compound	space group	functional	calculated smallest direct gap [eV]	experiment
β-tin nitride	#176	LDA	0.624	Sn3N4 (γ, spinel, Fd-3m): band gap 1.6 eV (direct, approximate)